DFT results

formula; system; functional; remark; hafnium 4f7/2 photoemission binding-energy shift ΔEb, referenced to Hf bound to 4 N in tetrakis(ethylmethylamino)hafnium gas [eV]
OH-terminated m-HfO2(-111) (terminal OH: 2.3 nm⁻², bridging OH: 2.3 nm⁻²); "Hf atom (in C9H24HfN3O3; bonded to 3 N, and to 2 O of the surface) of the adsorbed product of the step O-Hf(NEtMe)3* + O3 → O-Hf(NEtMe)2(NMeCHMe-OOOH)* (earlier: Hf(NEtMe)4 binds at O-H and loses NEtMe as HNEtMe), adsorbed at a surface density of 0.76 × 10¹⁴ per cm²"; HSE06 ΔSCF on r2SCAN+rVV10 geometries; "not checked against measurements; the product may have lower forms; less sure for a transition metal in a compound"; 0.69